DFT results

Task: estimate the r2SCAN result for La2Mn2O3Se2 [I4/mmm].
Answer: energy separation to the next valence band of the same spin 0.58 eV

Task: estimate the r2SCAN+rVV10 result for Rb2NpSnSe4 [P2/m].
Answer: energy separation to the next valence band of the same spin 0.40 eV

Q: What does r2SCAN give for BaMnS3 [P63/mmc]?
A: The energy separation to the next valence band of the same spin is 0.24 eV.

Task: estimate the r2SCAN result for HgRhF6 [R-3].
Answer: energy separation to the next valence band of the same spin 0.00 eV

Q: What does r2SCAN give for copper molybdate-III?
A: The energy separation to the next valence band of the same spin is 0.00 eV.

Task: estimate the r2SCAN result for Tl2MgMnO6 [R3].
Answer: energy separation to the next valence band of the same spin 0.00 eV

Task: estimate the r2SCAN+U result for chromium metaphosphate [C2/c].
Answer: energy separation to the next valence band of the same spin 0.00 eV

Task: estimate the r2SCAN+rVV10 result for C14H6Cl2CuN2O8 [P-1].
Answer: energy separation to the next valence band of the same spin 0.11 eV